Computed values

- NbCl4(AsH3) + Cl channel of gas-phase NbCl5(AsH3) dissociation: CCSD(T)//ωB97X-D3(BJ) (remark: not checked against measurements) BDE at 0 K 2.92 eV
- gas-phase dissociation MnCp(CO)2(NH3) → MnCp(CO)2 + NH3: ωB97M-V//ωB97X-D3(BJ) (remark: not checked against measurements; the double hybrid and the other functionals disagree; a ground state's spin is unsure) BDE at 0 K 0.99 eV
- gas-phase dissociation MnCp(CO)2(N2) → MnCp(CO)(N2) + CO: ωB97M-V//ωB97X-D3(BJ) (remark: not checked against measurements; the double hybrid and the other functionals disagree; a ground state's spin is unsure) BDE at 0 K 1.56 eV
- the gas-phase dissociation WCl5(NH2) → WCl4(NH2) + Cl: CCSD(T)//ωB97X-D3(BJ) (remark: not checked against measurements; some of this molecule's thresholds have a large triples correction) BDE at 0 K 1.93 eV
- the gas-phase dissociation Y(allyl)3 → Y(allyl)2 + allyl: B2GP-PLYP-D3(BJ)//ωB97X-D3(BJ) (remark: not checked against measurements) BDE at 0 K 3.25 eV
- the gas-phase dissociation Ge(NH2)(dmamp) → Ge(dmamp) + NH2, dmamp: 1-dimethylamino-2-methyl-2-propoxo: B2GP-PLYP-D3(BJ)//ωB97X-D3(BJ) (remark: not checked against measurements) BDE at 0 K 3.48 eV
- gas-phase dissociation BCl2(iPr-amd) → BCl2 + iPr-amd, iPr-amd: N,N'-diisopropylacetamidinato: ωB97M-V//ωB97X-D3(BJ) (remark: not checked against measurements) BDE at 0 K 5.50 eV
- gas-phase dissociation YCl2(NEt2) → YCl(NEt2) + Cl: CCSD(T)//ωB97X-D3(BJ) (remark: not checked against measurements) BDE at 0 K 5.38 eV